First-principles data

monoclinic PbSi2C2Sn (Cm) by PBEsol → ΔHf 0.4 eV per atom
monoclinic CaMg2WO6 (P2_1/c) by HSE06@PBE → computed electronic band gap 4.9 eV
rutile-type MnF2, chromium dopant on a manganese site (Cr_Mn), 1 in 8 by r2SCAN → length of lattice vector a 4.842 Å, c-axis lattice parameter 3.320 Å, ⟨dNN⟩ (dopant site, 6-fold coordination) 2.124 Å, relative change in volume per atom -0.396 %
trigonal FeGa2F9 (P-3m1) by PBE → volume per atom 14 Å³/atom
trigonal LiCuClBr (P3m1) by PBEsol → volume per atom 21 Å³/atom
monoclinic Mg3Cd5Se2Te6 (Cm), antimony dopant on a tellurium site (Sb_Te) (site 6 of 6), 1 in 18 by PBE (remark: doubtful: it includes the strain energy of another functional's geometry) → ΔE_sub 1.7 eV
low quartz (SiO2), (0001) facet, 12.9 Å film by SevenNet-0+D3(BJ) (machine-learned potential) → E_surf 2.4 J m⁻²; vs lab value: SiO2 (quartz, P3121): mean surface energy = 0.78 J/m² (powder)
rhombohedral HfNbC2 (R-3m), neutral carbon-site vacancy (V_C), 28-atom cell by r2SCAN → average DOS within approximately ±0.4 eV of the Fermi level 0.268 states/eV per atom
CdCl2, selenium dopant on a chlorine site (Se_Cl) in a sheet, 1 in 24 by PET-OMat-S (machine-learned potential) → ΔE_sub 2.2 eV
orthorhombic W2MoGe6 (C222) by PBE → volume per atom 15 Å³/atom
orthorhombic ZrSiO4 (Cmmm) by SevenNet-l3i5 (machine-learned potential) → bulk modulus 247 GPa; vs lab value: ZrSiO4 (zircon, I41/amd): bulk modulus = 225 GPa
CoNi2Si6 (P-3m1), (11-20) surface, 7.6 Å film by WC → workfunction 4.8 eV